{"formula": "Ge5 Si3", "sg": "Amm2", "case": "neutral Ge monovacancy (site 1 of 4), 48-atom cell, Ge-rich", "xc": "HSE06", "remark": "doubtful: it includes the strain energy of another functional's geometry", "formation enthalpy [eV]": 3.92}
{"formula": "Al2 In1 Ir2 Ni1 Ti3", "sg": "Amm2", "case": "neutral Ni on the Ir site, 27-atom cell, from the pure elements", "xc": "HSE06", "remark": "doubtful: it includes the strain energy of another functional's geometry", "formation enthalpy [eV]": 1.83}
{"formula": "As1 Te2 Tl1", "sg": "R3m", "case": "neutral Tl monovacancy, 28-atom cell, from the pure elements", "xc": "TM", "remark": "doubtful: it includes the strain energy of another functional's geometry", "formation enthalpy [eV]": 0.95}
{"formula": "Al1 As8 In7", "sg": "Pmm2", "case": "neutral In monovacancy (site 4 of 5), 32-atom cell, from the pure elements", "xc": "PBEsol", "remark": "doubtful: it includes the strain energy of another functional's geometry", "formation enthalpy [eV]": 3.05}